CH3CCHC(CH3)O* + O* -> CH3CCHC(CH2)O* + OH* on Mo (110) was studied in optB88-vdW//rev-vdW-DF2 (remark: the same calculation in rev-vdW-DF2 missed its lab check), where its reaction barrier referenced to the separately adsorbed reactants equals 1.53 eV. Within r2SCAN-D4//ωB97X-D3(BJ), the O2CH⁺ (rearranged structure) + Rh(O2CH)2⁻ ion-pair channel of electron collisions with Rh(O2CH)3 in the gas phase (remark: not checked against measurements) is found to have a thermodynamic energy threshold E_thr at 0 K of 9.08 eV. An ordered monolayer of the phosphonic acid C6H7O3P (R-PO(OH)2 → RPO3H* + H*, R = phenyl, H* on a surface anion) on bare monoclinic HfO2(-111) substrate (2.29 molecules/nm², 1 per cell) was studied in rev-vdW-DF2 (remark: not checked against measurements; protons moved, so the layer isn't quite the equation's product), where its energy of reaction per attached molecule starting from the unfunctionalised substrate and the gas (negative if downhill) equals -3.76 eV and its reaction energy per unit area relative to the uncoated surface and gas-phase molecules (negative = favorable) equals -8.6 eV/nm². The reaction [CHO2]* + MoO2Cl2 → Cl* + [CHO2]MoO2Cl* at a full inhibitor layer of HCOOH (bound by HCOOH → CHO2* + ½ H2; 5.6 per nm²), less one molecule per cell, on TiN (100), bare (10 Pa gas pressure, 1.78 nm² cell) was studied in transition-state theory on rev-vdW-DF2//r2SCAN+rVV10 (remark: not checked against measurements; the product can fall back, so it assumes a further step that takes 1 s; with estimated vibrations), where its log10(net TOF / s⁻¹) at 250 °C, without competing reactions equals -5.6, its log10(net TOF / s⁻¹) at 400 °C, without competing reactions equals -7.4 and its log10(net TOF / s⁻¹) at 550 °C, without competing reactions equals -8.6. the reaction RuCp2* → Ru(cyclo[CCHCHCHCH])(Cp)* + H* on Ru(0001) precovered with 10.1 O per nm² (simulation cell of 1.59 nm² in the surface plane) was studied in r2SCAN+rVV10//rev-vdW-DF2 (remark: the same calculation in rev-vdW-DF2 missed its lab check on clean surfaces' barriers; the barrier may be too low, as DFT didn't follow the whole path; any barrier to entering the layer is left out; the top lies below the separated reactants or products), where its ETS relative to the gas-phase reactant equals -1.00 eV. Within rev-vdW-DF2, Cu(CH3C(O)CHC(CH2)O)(acac) adsorbed on Cu(111) (acac: acetylacetonate) is found to have a shortest bond from adsorbate Cu to surface Cu of 2.44 Å, a d_min(C–Cu), adsorbate C to surface Cu of 2.08 Å, a d_min(O–Cu), adsorbate O to surface Cu of 2.01 Å, a longest C–C bond in the adsorbed species of 1.51 Å, a maximum Cu–O bond distance in the adsorbate of 2.11 Å and a maximum C–O bond distance in the adsorbate of 1.31 Å. Within r2SCAN+rVV10, the reaction O-H* + CoCp2 → O-Co(C5H5)* + CpH (CoCp2 = bis(cyclopentadienyl)cobalt) at a full inhibitor layer of bis(dimethylamino)dimethylsilane (bound by SiMe2(NMe2)2 + H* → SiC4H12N* + C2H7N; 2.1 per nm²), less one molecule per cell, on amorphous SiO2 with 4.1 OH per nm² (1.45 nm² cell) (remark: not checked against measurements; from a constrained structure, not a true saddle; one patch of a glass that a learned potential made; the reference layer relaxed to a lower form; the slab has a lower form) is found to have an ETS − E(separated reactants) of 0.78 eV, an ETS − EIS, with the adsorbed state as initial state (IS) of 1.44 eV and an inhibitor-induced shift in transition-state energy (inhibited minus uninhibited surface, each at its best site) of 0.76 eV. the reaction Al(C2H5)(CH3)* → Al(C2H5)* + CH3* on Al-terminated γ-TiAl(110) was studied in harmonic transition-state theory on rev-vdW-DF2 (remark: this method missed its lab check on barriers; no saddle, as the path falls straight to the products; a reactant or product has no intact minimum), where its log10 of the reverse rate constant in s⁻¹ at 300 °C, per site at unit coverages equals 11.1.